Computed values

Within B3LYP, Cu₃CaGe₄O₁₂ in Im3̄, #204 is found to have a bulk modulus of 217 GPa. Within PBEsol, NiCo₂Ta (100) in I4̄m2, #119 (5.4 Å slab) is found to have a density of states within about 0.2 eV of the Fermi level of 1.437 states/eV per atom, a spin polarisation near the Fermi level of -32.85 % and a largest spin moment on one atom of 1.502 μB.